Simulation summary

* Ge5 Si1 (P2_1/m): r2SCAN formation energy 0.0 eV per atom
* CuCr5Se8 (F-43m): PET-OMat-S (machine-learned potential) formation energy -0.5 eV per atom